Simulation summary

1. In dangling bond (back-bonded to two As and one O) near the HfO2/In-terminated InAs(001) interface, 0.3 Å into the InAs from interface 1, the upper cation-terminated (001) face of InAs against HfO2, total charge 0, reaction: In• + H2 → In-H + H: r2SCAN meta-GGA (remark: one path at one site in one model; the released atom ends up bonded, not free; an end point may not be fully relaxed; not checked against measurements) forward barrier 1.30 eV
2. B-doped wurtzite Al0.67Sc0.33N with B on 16.7% of cation sites, (0001) film, 0% biaxial strain, Al24Sc16B8N48 SQS cell, homogeneous polarization switching via the h-BN-like structure: r2SCAN+rVV10 (remark: not checked against measurements) switching barrier 230.0 meV per formula unit, energy of the reversed state relative to the start, with the dopants left in place 31.0 meV per formula unit
3. Ga/F co-substituted polar orthorhombic Hf0.5Zr0.5O2, Ga at 3.12% of the cation sublattice and F at 1.56% of the anion sublattice, zero stress, single Zr16Hf15GaO63F SQS cell, homogeneous polarization switching with polar and spacer layers interchanged: r2SCAN meta-GGA (remark: not checked against measurements; another path to the same state is lower) switching barrier 67.0 meV per formula unit
4. Ru(0001), with a quarter layer of O in hcp hollows (2×2), C atom (bonded to 3 H and C; one of 2 alike) of intact adsorbed iPrOH, coverage 0.99 per nm²: r2SCAN ΔSCF on r2SCAN+rVV10 geometries (remark: not checked against measurements; the hole is probably overscreened in this small cell) core-level C 1s binding-energy shift (relative to C bonded to 3 H and C in gaseous iPrOH, after adding the adsorbate-free surface's work function) -0.24 eV, final-state (screening) part of the C 1s shift (relative to C bonded to 3 H and C in gaseous iPrOH, after adding the adsorbate-free surface's work function) -1.46 eV
5. IGZO (InGaZnO4) (space group P2/m), V_In–Sn_In pair, cation-ordered phase, lowest-total-energy configuration at each defect charge: HSEsol (remark: not checked against measurements) relaxation volume (charge -1, Fermi level at the valence band top) -0.8 Å³, relaxation volume (charge -1, Fermi level at the conduction band bottom) -4.4 Å³
6. amorphous In-Ga oxide (In:Ga = 1:1), O atom (bonded to 2 In and 1 Ga; 3.60 Å from the defect) at interstitial H (charge -1; as a hydroxyl; nearest metals Ga at 2.4 Å, In at 2.6 Å, Ga at 2.9 Å, Ga at 3.0 Å and Ga at 3.1 Å): r2SCAN meta-GGA (remark: not checked against measurements; a learned potential made the glass; metals trap two of the electrons, and in HSE06 such forms are almost never as stable as charge +1; includes a lasting rearrangement of the glass; without the cell's charged background, about 0.2 eV higher per unit of positive charge; with the core hole its sign may differ) initial-state O 1s binding-energy shift (relative to its element's mean in the defect-free film) -0.23 eV, initial-state O 1s binding-energy shift (relative to the same atom without the defect) -0.04 eV
7. silicon carbide (SiC) (space group P6_3mc), 4H phase, compressed in the [0001] direction, lateral and shear stresses relaxed: r2SCAN meta-GGA (remark: past the first instability in r2SCAN) stiffness of the softest long-wavelength acoustic wave (at 24% compressive strain) -124.3 GPa
8. orthorhombic molybdenum hexafluoride: rev-vdW-DF2 (remark: not checked against measurements; has imaginary modes) harmonic enthalpy of formation at 298 K (from solid Mo and F2 gas at 1 bar) -2.561 eV/atom
9. Ge(100)-(2×1), with one H on each dimer atom, reaction Ge-H* + GeH4 → Ge-GeH3* + H2, 1.28 nm² cell, gas at 10 Pa: transition-state theory on HSE06-D3(BJ)//r2SCAN+rVV10 (remark: r2SCAN+rVV10 missed its lab check on sticking probabilities; other bonds change too) log10 of the net rate per site in s⁻¹, ignoring competing reactions (150 °C) -16.7, log10 of the net rate per site in s⁻¹, ignoring competing reactions (250 °C) -13.1, log10 of the net rate per site in s⁻¹, ignoring competing reactions (350 °C) -10.6, log10 of the net rate per site in s⁻¹, ignoring competing reactions (450 °C) -8.8
10. low quartz (silica), F_i–N_O pair, defect charge -1, C1 point symmetry: r2SCAN meta-GGA mean distance from N to 2 Si neighbours (for the defect's N) 1.713 Å, bond length F-Si (at the defect) 1.729 Å, net spin moment 1 μB
11. amorphous In-Zn oxide (In:Zn = 1:2), In atom (bonded to 6 O; 3.61 Å from the defect) at an O vacancy holding two H (charge 0; as two H on metals; the missing O was bonded to 4 In; nearest metals In at 2.3 Å, In at 2.6 Å, In at 2.6 Å, In at 2.8 Å and Zn at 3.0 Å): HSE06 on r2SCAN geometries (remark: such values missed their lab check, which had only other elements; a learned potential made the glass) quadrupole coupling C_Q of ¹¹⁵In -235 MHz
12. the aqueous cleavage of the Si-O bond of Si(OH)3-OTi(OH)3 (a cluster model of a silicate of Ti) by water, 3 further explicit waters, in pure water, associative path: LC-ωPBE-D3(BJ)/SMD//B3LYP-D4 (remark: this method missed its lab check; the change with temperature is unreliable; the metal has fewer neighbors than in many solids, so may react far more easily than its film; the metal may hold too few waters; forms with a further bridge, which can be much lower, were left out) log10 of the Eyring rate per bond in s⁻¹ (80 °C, in pure water) 1.2, log10 of the Eyring rate per bond in s⁻¹ (160 °C, in pure water) 1.6
13. aqueous half-reaction [FeCl4]⁻ + e⁻ ⇌ [FeCl4]²⁻: r2SCAN-D4/SMD//B3LYP-D4 with 12 explicit outer waters (remark: the method's mean absolute error on like measurements is 0.30 V) standard reduction potential vs SHE 0.14 V
14. a regular Si-Si bond with added H and OH near the interface of nitrided SiO2 on Si(001), 1.2 Å into the Si from interface 1: HSE06 hybrid DFT (remark: one site in one model; one charge is only metastable; a lower structure may be missing; its rebonding leaves an atom further out short of a bond; the defect moves or rebonds away from this site; this method missed its lab check) transition level above valence band of Si (0/-1) 2.67 eV, transition level above valence band of Si (0/-2) 2.10 eV, transition level above valence band of Si (-1/-2) 1.54 eV
15. hydrogenated amorphous silicon nitride (SiN:H) with 20% H (modelled as Si44N62H26), one N2 molecule, at one cell's bottleneck, in a ring of 6 Si and 6 N atoms, centred 1.07 Å from the nearest atom of the undisturbed glass, closest contact N to H 2.14 Å: r2SCAN+rVV10 (remark: the glass is a bond-switching model; for the intact gas, which may also react with the glass) length of the hop over the barrier 5.3 Å, largest net move of an atom of the glass in the hop over the barrier 0.9 Å, barrier of that single hop from its shallower side (at coarser settings) 1.46 eV, barrier of that single hop from its deeper side (at coarser settings) 3.23 eV
16. GaN(10-10) slab, initially bare, with F surface coverage of 2.0 atoms per square nanometre, surface unit cell of 0.99 nm²: r2SCAN+rVV10 number of broken back bonds in the cell 0.0